Simulation summary

Q: What does r2SCAN give for Re on the Zn site in zincite (ZnO) (N↑ − N↓ equivalent to 2 μB at q = +3 and 3 μB at q = +2)?
A: The generalized coordinate change ΔQ, charge states +3/+2 is 4.24 amu^½ Å and the maximum displacement of any atom between the q = +3 and q = +2 geometries is 0.23 angstrom.

Q: What does harmonic transition-state theory on r2SCAN+rVV10//rev-vdW-DF2 give for the reaction Ni(Me-amd)2* → Ni(CH3NC(CH3)NCH2)(Me-amd)* + H* on Al-terminated Ni2Al3(10-11) (Me-amd: N,N'-dimethylacetamidinate) (remark: the same calculation in rev-vdW-DF2 missed its lab check on barriers; the barrier may be too low, as DFT didn't follow the whole path)?
A: The log₁₀ of the forward rate constant k<sub>f</sub> (s⁻¹) at 200 °C is -1.2, the log₁₀ of the forward rate constant k<sub>f</sub> (s⁻¹) at 300 °C is 1.4, the log₁₀ of the forward rate constant k<sub>f</sub> (s⁻¹) at 400 °C is 3.2, the log₁₀(k_−1/s⁻¹), reverse step, per site with θ = 1 for each reacting adsorbate, T = 300 °C is -4.7 and the log10 of the reaction probability per gas-surface collision at 300 °C is 0.0.

Task: estimate the HSE06 result for a pair made of a C antisite on the Si site and N on the C site in 3C-SiC (lowest-energy configuration for each charge state) (remark: not checked against measurements).
Answer: minimum principal component of the elastic dipole tensor for q = 0 (positive = expansive) -20.6 eV, intermediate eigenvalue of the elastic dipole tensor in charge state 0 (positive for lattice expansion) -20.6 eV and largest principal value of the elastic dipole tensor in charge state 0 (positive for lattice expansion) 7.3 eV

Q: What does r2SCAN on r2SCAN+rVV10 geometries give for one Ar atom in amorphous Ga2O3 (at one cell's bottleneck, in a ring of 5 Ga and 5 O atoms, centred 1.12 Å from the nearest atom of the undisturbed glass, closest contact Ar to O 2.57 Å) (remark: not checked against measurements; a learned potential made the glass; bonds of the glass change; a lower path may be missing)?
A: The activation energy for permeation, from the gas phase to the top of the easiest path through the glass is 4.39 eV and the percolation barrier for diffusion through the glass, measured from the deepest site is 2.62 eV.